Calculated properties

PBE0-D3(BJ) gives gaseous Al(NMe2)(OiPr)2 a dipole moment of 1.03 D, a HOMO energy of -6.17 eV, a calculated HOMO-LUMO gap of 5.84 eV, a zero-point energy of 734.5 kJ/mol, a standard entropy at 298 K of 548 J/(mol K) and a harmonic wavenumber of the strongest infrared band of 1213 cm-1.